amorphous Sb30Te38Se32 | r2SCAN with HSE06's shift (remark: a learned potential made the glass) | refractive index at 1550 nm 4.172
amorphous Sb37Ge14S49 | r2SCAN with HSE06's shift (remark: a learned potential made the glass; this method failed a lab check: Tauc gap, between like materials) | calculated Tauc gap 1.01 eV
amorphous Ge20Sb13Te67 | r2SCAN with HSE06's shift (remark: a learned potential made the glass) | refractive index at 1550 nm 5.012
amorphous Al61Zr31Hf8 oxide | r2SCAN (remark: a learned potential made the glass) | static dielectric constant 13.7
amorphous Ge23Te44Se33 | r2SCAN with HSE06's shift (remark: a learned potential made the glass; this method failed a lab check: Tauc gap, between like materials) | calculated Tauc gap 0.774 eV
amorphous 78.6Al2O3-21.4SrO (mol%) | r2SCAN+rVV10 (remark: a learned potential made the glass) | density 3.307 g/cm³ | Young's modulus 129 GPa | mean coordination of the cations 4.83 | mean bond length 1.963 Å | formation energy -3.24 eV/atom
amorphous Ge29Si24Te31Se16 | r2SCAN+rVV10 (remark: a learned potential made the glass) | density 4.600 g/cm³ | Young's modulus 34.9 GPa | mean coordination 3.05 | mean bond length 2.509 Å | formation energy -0.0189 eV/atom
amorphous Hf0.33Ba0.31La0.3Al0.06O1.214N0.198 | r2SCAN with HSE06's shift (remark: a learned potential made the glass) | calculated Tauc gap 3.67 eV | refractive index at 633 nm 2.043
amorphous Si67N19H14 (2.244 g/cm3) | r2SCAN+rVV10 (remark: a learned potential made the glass) | Young's modulus 107 GPa | mean coordination 3.75 | mean bond length 2.146 Å | formation energy -0.133 eV/atom | pressure -1.2 GPa
amorphous 31.6Ta2O5-34.2TiO2-34.2WO3 (mol%) | r2SCAN (remark: a learned potential made the glass) | static dielectric constant 18.4
amorphous Si51B34Ge15 oxide | r2SCAN+rVV10 (remark: a learned potential made the glass) | density 2.332 g/cm³ | Young's modulus 42.8 GPa | mean coordination of the cations 3.66 | mean bond length 1.572 Å | formation energy -2.62 eV/atom
amorphous Ge21P15Te35Se29 | r2SCAN with HSE06's shift (remark: a learned potential made the glass) | refractive index at 1550 nm 3.577